DFT results

Formula & Symmetry & Case & Theory & Remark & Result \\
\hline
tetragonal Lu$_3$O$_4$Br & P4/mmm, tetragonal & - & rMS-RPBEl & - & direction-averaged hole mass m$_h$ (harmonic mean) 1.179 m₀ \\
monoclinic SnNb$_5$ & P2/m, monoclinic & - & mTASK & - & calculated band gap 0.00 eV \\
cubic SrBaSi & F$\bar{4}$3m, cubic & - & HSE12 & - & calculated band gap 0.74 eV \\
rhombohedral Zn$_4$BeS$_3$Se$_2$ & R3m, rhombohedral & - & r2SCAN+D3(BJ)-ATM & - & CBM effective mass 0.19 m₀ \\
Mg2Cu3As & R-3m & - & r2SCAN-L & - & volume per atom 15.0 Å^3/atom \\
monoclinic Mo$_3$Ta & P2/m, monoclinic & - & DFT (PBEsol) & - & electronic density of states near the Fermi level (within about 0.2 eV) 0.452 states/eV per atom; Fermi-surface average of v$_F$ 7.340 10⁵ m/s; direction-averaged Drude plasma frequency 7.230 eV; bulk resistivity × MFP, directional mean 8.355 10⁻¹⁶ Ω m² \\
cubic perovskite CsCaCl3 & Pm-3m & - & MS-PBEl & - & calculated band gap 6.20 eV \\
cubic Mg$_4$SeO$_3$ & Pm$\bar{3}$m, cubic & - & PET-OMAD-S (machine-learned potential) & - & bulk modulus B$_0$ 109 GPa \\
cubic PtTiSi & F$\bar{4}$3m, cubic & +1% isotropic strain within the (001) plane & DD-RSH-CAM & - & calculated minimum direct band gap 2.432 eV \\
tetragonal GaPdIr$_2$ & P4/mmm, tetragonal & - & OFR2 & - & volume per atom 14.1 Å^3/atom \\
monoclinic Ga$_2$In$_2$S$_3$Se & Cm, monoclinic & +3% isotropic strain within the (100) plane & rVV10 & - & volume per atom 26.7 Å^3/atom \\
monoclinic Tl$_5$Br$_3$I$_2$ & C2/m, monoclinic & - & DFT (PBEsol) & - & heat of formation -0.82 eV atom⁻¹ \\
rhombohedral GeSi$_8$C & R3m, rhombohedral & external pressure of 8 GPa & DFT (r2SCAN) & - & cell parameter a 3.635 Å; length of lattice vector c 45.08 Å; D$_{calc}$ 2.987 g cm⁻³; mean nearest-neighbour distance 2.180 Å; minimum distance from C to its nearest neighbors 1.889 Å; longest C bond length in the first coordination shell 1.889 Å \\
monoclinic Al$_3$InAs$_4$ & Pm, monoclinic & in the InAl$_3$P$_4$ lattice & PBE0@PBE & - & calculated minimum direct band gap 2.825 eV \\
triclinic Hg$_4$Mg$_2$Se$_3$S$_3$ & P1, triclinic & - & optB86b-vdW & doubtful: it includes the strain energy of another functional's geometry & ΔE$_{mix}$ vs. Cmc21 MgHg$_2$S$_3$ and Cmc21 MgHg$_2$Se$_3$ -7.322 meV/atom \\
WH & P63/mmc & - & TASK & - & electronic density of states near the Fermi level (within about 0.2 eV) 0.304 states/eV per atom; Fermi-surface average of v$_F$ 5.239 10⁵ m/s \\
cubic Cd$_3$MgS$_4$ & P$\bar{4}$3m, cubic & - & DFT (r2SCAN) & - & static k value 8.2 \\
triclinic RbAsCl$_3$F & P1, triclinic & - & DFT (PBEsol) & without LO-TO splitting & highest optical phonon frequency at Γ 601 1/cm \\
orthorhombic Sn$_3$AgAu$_4$ & Pmm2, orthorhombic & -2% uniaxial deformation along [001] & TM & - & electronic density of states near the Fermi level (within about 0.2 eV) 0.385 states/eV per atom \\
tetragonal LaAgF$_4$ & P4/mmm, tetragonal & - & PBEsol+D3(BJ) & doubtful & direction-averaged hole mass m$_h$ (harmonic mean) 5.958 m₀ \\
hexagonal CdS & - & +1.5% isotropic strain within the (11$\bar{2}$0) plane & MACE-MPA-0 (machine-learned potential) & - & energy difference ΔE with respect to the unstrained lattice 2.686 meV/atom; average in-plane normal stress (+ tensile, − compressive) 1.111 GPa \\
orthorhombic NaRb$_2$CsF$_4$ & Imm2, orthorhombic & - & r2SCAN+D3(BJ) & - & lowest ω$_{opt}$(Γ) (< 0 if imaginary) 21.14 1/cm; one-third of the trace of the high-frequency dielectric tensor 2.091; polarization-averaged long-wavelength refractive index 1.446 \\
trigonal Al$_3$PSb$_2$ & P3m1, trigonal & -0.8% uniaxial deformation along [0001] & DFT (r2SCAN) & - & average lateral strain 0.172 % \\
orthorhombic Bi$_3$Zn$_4$Ba$_2$P & C222, orthorhombic & -1.5% isotropic strain within the (001) plane & PET-MAD-S 1.6 (machine-learned potential) & doubtful: it relaxed to a cell whose proportions differ from the given one's by over 8% & lowest ω$_{opt}$(Γ) (< 0 if imaginary) 33.65 1/cm \\
Si2CGe & Pmn21 & -1.2% uniaxial strain along [010] & DFT (LDA) & - & electronic density of states near the Fermi level (within about 0.2 eV) 0.157 states/eV per atom; energy difference ΔE with respect to the unstrained lattice 1.212 meV/atom; tension-positive uniaxial stress -2.156 GPa \\
monoclinic Ga$_{4}$AlInN$_{4}$SbP & Cm & - & optB86b-vdW & doubtful: it includes the strain energy of another functional's geometry & ΔE$_{mix}$ vs. Cm Ga$_4$Al$_2$N$_4$SbP and Cm Ga$_4$In$_2$N$_4$SbP 46.67 meV/atom \\
orthorhombic Zn$_4$ScCa & Pmmm, orthorhombic & - & hybrid DFT (HSE06) & - & lowest ω$_{opt}$(Γ) (< 0 if imaginary) 86.23 1/cm \\
In$_{2}$GaAlO$_{6}$ & P-6m2 & +2.4% biaxial strain in the (0001) plane & PET-OMAD-S (machine-learned potential) & - & volume per atom 11.6 Å^3/atom \\
monoclinic Sr$_3$Ba$_3$As$_2$PBr$_3$ & Cm, monoclinic & +1.2% isotropic strain within the (010) plane & DFT (r2SCAN) & - & calculated minimum direct band gap 1.668 eV \\
tetragonal LiO$_4$Cl & I$\bar{4}$2m, tetragonal & - & DFT (LDA) & - & calculated minimum direct band gap 6.807 eV \\
triclinic AlClBr$_2$ & P1, triclinic & - & r2SCAN0 & - & calculated band gap 6.26 eV \\
Ba4Mn4Sn3Ge & I4mm & - & MACE-MPA-0 (machine-learned potential) & not the ground state & Voigt–Reuss–Hill shear modulus 19.74 GPa; aggregate Young's modulus Y (VRH) 49.21 GPa; C$_{11}$ 64.69 GPa; C$_{12}$ 16.53 GPa; C$_{13}$ 19.78 GPa; C$_{33}$ 50.85 GPa \\